formula  space group  case  method  ER of the wire-grid polarizer (WGP) at 230 nm [dB]  WGP transmittance at 230 nm [%]
MnNi7  No. 225  gap: HSE06, wavelength: 230, period: 100, width: 30, height: 150  Meep, on r2SCAN  25.2  41